First-principles data

Crystal, Space group, Case, Functional, Remark, Result
Ta2C, P-3m1, "F trapped at a vacancy of Ta, F next to 3 Ta", r2SCAN, -, "ħω_min of the three F normal modes (frozen host) 42 meV; F LVM energy (middle of 3 modes, fixed host) 42 meV; highest vibrational mode energy ħω of F (host atoms fixed) 44 meV"
pristine (110) face of RuO₂, -, "ordered monolayer of the phosphonic acid C8H19O3P (R-PO(OH)2 → RPO3H* + H*, R = octyl, H* on a surface anion)", optB88-vdW on rev-vdW-DF2 geometries, "not checked against measurements; r2SCAN+rVV10's magnetism here may be an artefact; a small difference, which magnifies errors; at one density or more, not every molecule is bonded to the surface; at one density or more, protons moved, so the layer isn't quite the equation's product; at one density or more, without spin, though the layer may be magnetic", energy change per molecule added on taking the packing density from 3.40 to 5.10 per nm² (negative if energy is released) -2.3 eV
H-terminated diamond(110), -, "reaction H* → H(g) (desorption of a radical) at a surface C atom, surface supercell of 1.07 nm²", HSE06-D3(BJ)//r²SCAN+rVV10, not checked against measurements, energy change on desorption 4.27 eV
reaction Ni(dmap)2(g) + CH3CH(CH3)OH(g) → Ni(s) + CH3C(CH3)O(g) + 2 HCN(g) + 2 CO(g) + 6 CH4(g), -, dmap: 1-dimethylamino-2-propoxide, ωB97M(2) with measured sublimation enthalpies, the same calculation in ωB97M-V missed its lab check, "change in enthalpy on reaction, ΔH, at 298 K 1.79 eV"
clean Ge(001)-2×1, -, "reaction SiH3CH3(g) → SiH2CH3* + H* (dissociative adsorption; SiH2CH3 goes to the P atom and H to the Ge atom) at the two atoms of one dimer (bare Ge and bare P), 2.56 nm² cell", r²SCAN+rVV10, this method missed its lab check on barriers, activation barrier from the adsorbed state 0.42 eV; ΔE‡ measured from the infinitely separated reactants -0.02 eV; reverse barrier 1.44 eV
"CH₃O* on O-precovered Ir(111), 9.7 O nm⁻²", -, A = 1.03 nm², RPBE//rev-vdW-DF2, "the same calculation in rev-vdW-DF2 missed its lab check on clean surfaces; the layer rearranges into a higher form than its reference, and a lower one may exist; the search may have missed a lower arrangement of the layer", "formation energy E_f with respect to gaseous CH₄, H₂O and H₂ 2.45 eV; adsorption energy penalty vs. the clean surface (positive = weaker binding) 0.46 eV"
monoclinic zirconium dioxide, P2₁/c, "substitutional Sr on the Zr site neighboring substitutional Ta on the Zr site (SrZr–TaZr), charge -2, spin 1/2, about C1 symmetry, nucleus: Zr with 7 O at 2.06 to 2.27 Å, 3.42 Å from the atom with the most spin", DD-PBE0 on HSE06 geometries, not checked against measurements, ⁹¹Zr quadrupole coupling constant C_Q -23.4 MHz
fluorinated w-ZnO(101̄0) (11.9 F/nm²), -, "ligand transfer F* + SiF3Cl → Cl* + SiF4, which hands Cl to a top Zn atom (originally bonded to 4 F and 1 O), cell area 1.34 nm²", HSE06-D3(BJ)//r²SCAN+rVV10, "not checked against measurements; the surface is metastable, as it has a lower form", "ΔE_ads before reaction (negative if bound) -0.22 eV; overall reaction energy for the lowest-energy surface structure found, separated reactants to separated products -1.19 eV"